When ZrN [P63/mmc] is calculated with DFT-PBE, the density of states within about 0.2 eV of the Fermi level is 0.262 states/eV per atom. We ran DFT-PBE on Co₂Fe₃Ni [Cmmm] and found that its density of states within about 0.2 eV of the Fermi level is 0.878 states/eV per atom, its spin polarisation near the Fermi level is -70.78 % and its largest spin moment on one atom is 2.774 μB. We ran revPBE on the (100) face of Al₄CuPt [I422] (6.0 Å film) (remark: doubtful) and found that its density of states within about 0.2 eV of the Fermi level is 0.421 states/eV per atom. We ran DFT-PBE on fcc Ni and found that its density of states within about 0.2 eV of the Fermi level is 1.546 states/eV per atom, its mean Fermi velocity is 3.040 10⁵ m/s, its spin polarisation near the Fermi level is -78.90 % and its largest spin moment on one atom is 0.636 μB. When it is measured, the ordered moment is 0.6 μB (fcc, for Ni, 0 K, neutron diffraction). We ran DFT-PBEsol on CoNiAl [P3m1] and found that its density of states within about 0.2 eV of the Fermi level is 1.068 states/eV per atom, its mean Fermi velocity is 2.116 10⁵ m/s, its spin polarisation near the Fermi level is -35.93 % and its largest spin moment on one atom is 1.087 μB. When a 2D sheet of NbS₂Se₂W [Cm] (3 layers) is calculated with DFT-PBEsol, the density of states within about 0.2 eV of the Fermi level is 0.529 states/eV per atom. When CoCuAl2 [Pmc21] is calculated with DFT-PBE, the density of states within about 0.2 eV of the Fermi level is 0.436 states/eV per atom. We ran WC on the (010) face of ordered NiGe₀.₅Si₀.₅ [P2₁/m] (6.8 Å film) and found that its density of states within about 0.2 eV of the Fermi level is 0.438 states/eV per atom. We ran DFT-PBE on the (110) face of As₄Mo₅ [I4/m] (13.5 Å film) and found that its density of states within about 0.2 eV of the Fermi level is 0.566 states/eV per atom. When the (001) surface of W4GaS8 [F-43m] (14.7 Å film) is calculated with DFT-PBEsol, the density of states within about 0.2 eV of the Fermi level is 0.483 states/eV per atom. We ran revPBE on the (11-20) face of ordered Cd₀.₅Zn₀.₅ [P-6m2] (5.8 Å film) and found that its density of states within about 0.2 eV of the Fermi level is 0.442 states/eV per atom. When a film, in (11-20) orientation, of Ti (about 9 Å thick, with Ta for the outermost Ti) is calculated with rSCAN, the density of states within about 0.2 eV of the Fermi level is 1.456 states/eV per atom. We ran DFT-PBE on the (110) face of fcc Pt (5.6 Å film) and found that its density of states within about 0.2 eV of the Fermi level is 1.978 states/eV per atom. We ran WC on the (11-20) face of Cd₂Y [P6/mmm] (12.4 Å film) and found that its density of states within about 0.2 eV of the Fermi level is 0.978 states/eV per atom. We ran DFT (LDA) on the (001) face of IrO₄W [P2₁/c] (7.8 Å film) and found that its density of states within about 0.2 eV of the Fermi level is 0.473 states/eV per atom. We ran DFT-r2SCAN on the (001) face of Pd₄S [P-42₁c] (5.5 Å film) and found that its density of states within about 0.2 eV of the Fermi level is 0.795 states/eV per atom. When the (110) face of bcc Fe (10.0 Å film) is calculated with DFT-PBE, the density of states within about 0.2 eV of the Fermi level is 1.156 states/eV per atom, the spin polarisation near the Fermi level is 11.99 % and the largest spin moment on one atom is 2.541 μB. When the (0001) face of Re [P6₃/mmc] (15.7 Å film) is calculated with DFT-r2SCAN, the density of states within about 0.2 eV of the Fermi level is 0.583 states/eV per atom. We ran PW91 on the (10-10) face of Hg₂Na [P6/mmm] (9.0 Å film) and found that its density of states within about 0.2 eV of the Fermi level is 0.354 states/eV per atom. When Mo₂Nb₂W [R-3m] is calculated with DFT (LDA), the density of states within about 0.2 eV of the Fermi level is 0.529 states/eV per atom. When the (001) face of Si₆Ta₂Ti [C222] (6.6 Å film) is calculated with DFT-PBE, the density of states within about 0.2 eV of the Fermi level is 0.948 states/eV per atom. When the (100) face of Co₃Pd [Imm2] (3.9 Å film) is calculated with DFT-PBE, the density of states within about 0.2 eV of the Fermi level is 1.169 states/eV per atom, the spin polarisation near the Fermi level is -71.28 % and the largest spin moment on one atom is 1.985 μB. We ran DFT (LDA) on the (110) face of AgAl₂Cu [P4mm] (7.9 Å film) and found that its density of states within about 0.2 eV of the Fermi level is 0.386 states/eV per atom. When IrMoO₅ [Amm2] is calculated with DFT-PBE, the density of states within about 0.2 eV of the Fermi level is 0.278 states/eV per atom, the shear modulus (Hill average) is 80.53 GPa and the Young's modulus (Hill average) is 212.7 GPa. We ran DFT-PBE on the (110) face of ordered Hf₀.₅Ti₀.₅GeSi [F222] (4.3 Å film) and found that its density of states within about 0.2 eV of the Fermi level is 0.454 states/eV per atom. When R8 Ge [R-3] is calculated with DFT-r2SCAN, the density of states within about 0.2 eV of the Fermi level is 0.097 states/eV per atom. We ran DFT-PBEsol on the (11-20) face of C₂SiW [P6₃mc] (7.7 Å film) and found that its density of states within about 0.2 eV of the Fermi level is 0.299 states/eV per atom. When the (110) face of O₂Rh [P4₂/mnm] (12.7 Å film) is calculated with r2SCAN+rVV10, the density of states within about 0.2 eV of the Fermi level is 0.705 states/eV per atom. We ran r2SCAN+SOC on the (100) surface of RuCuAl4 [I422] (8.9 Å film) and found that its density of states within about 0.2 eV of the Fermi level is 0.504 states/eV per atom. When a film, in (110) orientation, of CoFe (about 10 Å thick) is calculated with DFT-r2SCAN, the density of states within about 0.2 eV of the Fermi level is 0.410 states/eV per atom, the spin polarisation near the Fermi level is -33.99 % and the largest spin moment on one atom is 3.100 μB. When a film, in (001) orientation, of CoNiPt (about 13 Å thick ({0001} on the underlying hexagonal axes), with Al for the outermost Pt) is calculated with DFT-PBE, the density of states within about 0.2 eV of the Fermi level is 1.146 states/eV per atom, the spin polarisation near the Fermi level is -54.82 % and the largest spin moment on one atom is 1.734 μB. We ran AM05 on the (11-20) face of CaMg [R-3m] (7.4 Å film) and found that its density of states within about 0.2 eV of the Fermi level is 1.045 states/eV per atom.